First-principles data

With r2SCAN+rVV10, we obtain for Pb$_{2}$K$_{2}$O$_{3}$ (I2$_{1}$3) a calculated maximum bandgap in the neighbourhood of the Fermi energy of 1.877 eV and a calculated occupied-unoccupied gap of 1.877 eV.

With DFT-HSE06, we obtain for As on the Sn site (As$_{\mathrm{Sn}}$) in SnZnY (P6$_{3}$/mmc) (1 out of 12) a N(E) within ~0.4 eV of E$_{F}$ of 0.184 states/eV per atom.